ZnCdIn2Ga2Se4Te4 (C2)
functional: B3LYP
remark: doubtful: it includes the strain energy of another functional's geometry
energy of mixing from CdInGaSe2Te2 and ZnInGaSe2Te2 in the C2 structure: 3.340 meV/atom